Calculated properties

* NiTi2 (Fm-3m), Mn substituting for Ni, 1 in 8: PET-OMat-S (machine-learned potential) substitutional energy 0.01 eV
* TiHfNbC3 (P3m1), zirconium at the hafnium position (Zr_{Hf}), 25% Zr doping: GGA-PBE DOS near EF (about ±0.4 eV) 0.265 states/eV per atom
* ScCo2Si2 (I4/mmm), (100) facet, t_film = 7.5 Å: GGA-PBE WF 4.50 eV
* GaAlNAs (R3m), Sn substituting for Al, 1 in 7: GGA-PBEsol a-axis lattice constant 3.566 angstrom, c 18.03 angstrom, average nearest-neighbor distance at the 3-coordinate dopant site 2.571 angstrom, relative change in volume per atom 3.345 %
* Hf3TiC4 (R-3m), (11-20) surface, 4.8 Å film: SevenNet-l3i5 (machine-learned potential) surface energy 3.28 J/m²
* Rh2O3(II)-type In2O3: HSE06@PBE theoretical lowest direct bandgap 2.416 eV; vs expt.: In2O3 (cubic bixbyite, Ia-3): optical gap = 3.75 eV
* rocksalt PbSe (Fm-3m), (110) facet, t_film = 19.2 Å: LDA surface energy 0.53 J/m²
* In3AlO6 (R3): r²SCAN E_form -2.19 eV per atom
* RbPb2AsBr2 (P-6m2): MACE-MPA-0 (machine-learned potential) elastic modulus C44 13.45 GPa, VRH Poisson's ratio 0.301, aggregate compressional wave velocity VP 2.579 km/s, polycrystalline shear wave velocity 1.375 km/s, elastic Debye temperature θD 139.4 K
* MoVS4 (P-6m2), bismuth at the vanadium position (Bi_{V}), substituted fraction x = 1/4: PBE+D3(BJ) a-axis lattice constant 3.227 angstrom, c 11.86 angstrom, average nearest-neighbor distance at the 6-coordinate dopant site 2.622 angstrom, relative change in volume per atom 5.806 %
* AuAg2 (P-3m1), In substituting for Ag, 25% In: r²SCAN DOS near EF (about ±0.4 eV) 0.272 states/eV per atom
* BaSrHfTiO6 (F-43m): PBE+U (remark: doubtful: it includes the strain energy of another functional's geometry) energy of mixing ΔE_mix (reference states: BaSrTi2O6 and BaSrHf2O6, both in space group Fm-3m) -1.915 meV atom⁻¹